| Formula | System | Method | Remark | Bulk energy difference ΔE, parent phase minus monoclinic (P21/c) phase [meV per cation] |
|---|---|---|---|---|
| a free-standing (101) film of 8 cation layers cut from polar orthorhombic (Pca21) HfO2 | polar axis c, with 1 HCl taken up on each face per 36 Å² cell | r2SCAN on r2SCAN+rVV10 geometries | not checked against measurements | 61.7 |